amorphous InGaZnO4 cooled from the melt at 270 K/ps, Ga atom (neighbours O at 1.78, 1.86 and 1.90 Å; H at 1.60 Å; nearest metal Zn at 3.02 Å; 1.6 Å from the defect) at an O vacancy holding one H (charge +1; as H on metal; the missing O was bonded to 2 In and 2 Ga; nearest metals Ga at 1.9 Å, In at 2.2 Å, Ga at 2.6 Å, In at 2.8 Å and In at 3.5 Å) by LAK on r2SCAN geometries (remark: such values missed their lab check; a learned potential made the glass) -> ⁷¹Ga C_Q -25.1 MHz, EFG tensor asymmetry 0.54
amorphous mixed oxide of indium, gallium and zinc in the atomic proportions 1:4:1, Ga atom (bonded to 4 O; 3.04 Å from the defect) at an O vacancy holding two H (charge +2; as one H on metal and a hydroxyl; the missing O was bonded to 3 Ga; nearest metals Ga at 1.8 Å, Ga at 2.4 Å, Ga at 2.8 Å, Ga at 2.9 Å and Ga at 3.1 Å) by HSE06 on r2SCAN geometries (remark: such values missed their lab check; a learned potential made the glass; the sign means little, as η is near 1) -> ⁷¹Ga C_Q -24.0 MHz
amorphous oxide of Ga and Zn in the atomic ratio 2:1, Ga atom (bonded to 4 O at 1.80 to 1.93 Å) (the higher in coupling of 2 such), defect-free, quenched sample 2 by LAK on r2SCAN geometries (remark: such values missed their lab check; a learned potential made the glass) -> ⁷¹Ga C_Q 12.9 MHz
glassy Ga2O3, Ga atom (bonded to 5 O; 2.81 Å from the defect) at an O vacancy holding two H (charge +2; as one H on metal and a hydroxyl; the missing O was bonded to 3 Ga; nearest metals Ga at 1.8 Å, Ga at 1.9 Å, Ga at 2.4 Å, Ga at 3.1 Å and Ga at 3.5 Å) by DFT (r2SCAN) (remark: such values missed their lab check; a learned potential made the glass) -> ⁷¹Ga C_Q 16.3 MHz, EFG tensor asymmetry 0.15
amorphous oxide of Ga and Zn in the atomic ratio 5:1, Ga atom (bonded to 5 O; 3.58 Å from the defect) at an O vacancy holding one H (charge -1; as H on metal; the missing O was bonded to 3 Ga; nearest metals Ga at 1.6 Å, Ga at 1.8 Å, Ga at 2.1 Å, Ga at 3.4 Å and Ga at 3.4 Å) by DFT (r2SCAN) (remark: such values missed their lab check; a learned potential made the glass; metals trap two of the electrons, and in HSE06 such forms are almost never as stable as charge +1) -> ⁷¹Ga C_Q -13.6 MHz, EFG tensor asymmetry 0.75
amorphous In-Ga-Zn oxide (In:Ga:Zn = 4:2:3), Ga atom (bonded to 4 O; 2.77 Å from the defect) at an O vacancy holding two H (charge +2; as one H on metal and a hydroxyl; the missing O was bonded to 3 In; nearest metals In at 2.0 Å, In at 2.2 Å, In at 2.2 Å, Ga at 3.0 Å and Zn at 3.1 Å) by DFT (r2SCAN) (remark: such values missed their lab check; a learned potential made the glass) -> ⁷¹Ga C_Q 12.7 MHz, EFG tensor asymmetry 0.69
amorphous mixed oxide of indium, gallium and zinc in the atomic proportions 2:1:1, Ga atom (bonded to 4 O; 3.65 Å from the defect) at an O vacancy (charge 0; the missing O was bonded to 1 In, 1 Ga and 1 Zn; nearest metals Ga at 1.5 Å, In at 1.7 Å, Zn at 2.0 Å, Ga at 3.1 Å and Zn at 3.5 Å) by DFT (r2SCAN) (remark: such values missed their lab check; a learned potential made the glass) -> ⁷¹Ga C_Q 8.2 MHz, EFG tensor asymmetry 0.76
amorphous Ga-Zn oxide (Ga:Zn = 1:2), Ga atom (neighbours O at 1.82, 1.82 and 1.88 Å; H at 1.64 Å; nearest metal Zn at 2.80 Å; 1.64 Å from the defect) at an O vacancy holding two H (charge 0; as two H on metals; the missing O was bonded to 2 Ga and 1 Zn; nearest metals Ga at 1.8 Å, Zn at 2.0 Å, Zn at 2.5 Å, Zn at 2.6 Å and Zn at 3.5 Å) by HSE06 on r2SCAN geometries (remark: such values missed their lab check; a learned potential made the glass; includes a lasting rearrangement of the glass; the sign means little, as η is near 1) -> ⁷¹Ga C_Q 12.5 MHz, EFG tensor asymmetry 0.98
amorphous In-Ga-Zn oxide (In:Ga:Zn = 3:1:2), Ga atom (bonded to 4 O; 3.94 Å from the defect) at an O vacancy holding two H (charge +2; as one H on metal and a hydroxyl; the missing O was bonded to 1 In, 1 Ga and 2 Zn; nearest metals Zn at 1.7 Å, Ga at 2.0 Å, Zn at 2.1 Å, In at 3.0 Å and Ga at 3.4 Å) by HSE06 on r2SCAN geometries (remark: such values missed their lab check; a learned potential made the glass; includes a lasting rearrangement of the glass) -> ⁷¹Ga C_Q -19.2 MHz
amorphous mixed oxide of indium, gallium and zinc in the atomic proportions 1:3:2, Ga atom (neighbours O at 1.85, 1.86, 1.87 and 1.91 Å; nearest metal Zn at 2.88 Å; 2.62 Å from the defect) at an O vacancy (charge +2; the missing O was bonded to 3 Ga; nearest metals Ga at 2.3 Å, Ga at 2.6 Å, Ga at 2.8 Å, Ga at 2.8 Å and Zn at 2.9 Å) by DFT (r2SCAN) (remark: such values missed their lab check; a learned potential made the glass) -> ⁷¹Ga C_Q 26.5 MHz, EFG tensor asymmetry 0.27
amorphous mixed oxide of indium, gallium and zinc in the atomic proportions 1:1:4, Ga atom (bonded to 4 O; 2.97 Å from the defect) at an O vacancy (charge +2; the missing O was bonded to 1 In and 3 Zn; nearest metals In at 1.6 Å, Zn at 2.5 Å, Zn at 2.5 Å, Zn at 2.7 Å and Ga at 3.0 Å) by HSE06 on r2SCAN geometries (remark: such values missed their lab check; a learned potential made the glass) -> ⁷¹Ga C_Q 9.7 MHz
amorphous mixed oxide of indium, gallium and zinc in the atomic proportions 3:1:1, Ga atom (bonded to 4 O; 3.24 Å from the defect) at interstitial H (charge +1; as a hydroxyl; nearest metals In at 2.6 Å, In at 2.6 Å, In at 3.0 Å, Ga at 3.2 Å and In at 3.8 Å) by HSE06 on r2SCAN geometries (remark: such values missed their lab check; a learned potential made the glass) -> ⁷¹Ga C_Q 12.3 MHz
amorphous In-Ga oxide (In:Ga = 1:5), Ga atom (bonded to 4 O; to 5 O without the defect; 2.30 Å from the defect) at an O vacancy holding one H (charge +1; as H on metal; the missing O was bonded to 3 Ga; nearest metals Ga at 1.9 Å, Ga at 2.1 Å, Ga at 2.3 Å, In at 3.0 Å and Ga at 3.4 Å) by HSE06 on r2SCAN geometries (remark: such values missed their lab check; a learned potential made the glass) -> ⁷¹Ga C_Q 23.5 MHz
amorphous oxide of In and Ga in the atomic ratio 1:1, Ga atom (bonded to 4 O; 3.23 Å from the defect) at an O vacancy holding one H (charge -1; as H on metal; the missing O was bonded to 2 In and 1 Ga; nearest metals In at 1.8 Å, In at 2.1 Å, Ga at 2.1 Å, In at 3.7 Å and Ga at 3.7 Å) by LAK on r2SCAN geometries (remark: such values missed their lab check; a learned potential made the glass; metals trap two of the electrons, and in HSE06 such forms are almost never as stable as charge +1) -> ⁷¹Ga C_Q -18.8 MHz
amorphous oxide of In and Ga in the atomic ratio 3:1, Ga atom (bonded to 4 O; 3.22 Å from the defect) at interstitial H (charge -1; as H on metal; nearest metals In at 1.7 Å, Ga at 2.3 Å, In at 3.0 Å, Ga at 3.2 Å and Ga at 3.2 Å) by LAK on r2SCAN geometries (remark: such values missed their lab check; a learned potential made the glass; the structure isn't a minimum in HSE06; usually not the lowest form at this charge; includes a lasting rearrangement of the glass) -> ⁷¹Ga C_Q 26.9 MHz
amorphous mixed oxide of indium, gallium and zinc in the atomic proportions 2:3:1, Ga atom (bonded to 4 O; 3.53 Å from the defect) at an O vacancy holding one H (charge +1; as H on metal; the missing O was bonded to 1 In and 2 Ga; nearest metals Ga at 2.0 Å, In at 2.0 Å, Ga at 2.4 Å, Ga at 3.5 Å and Zn at 3.5 Å) by LAK on r2SCAN geometries (remark: such values missed their lab check; a learned potential made the glass) -> ⁷¹Ga C_Q 9.3 MHz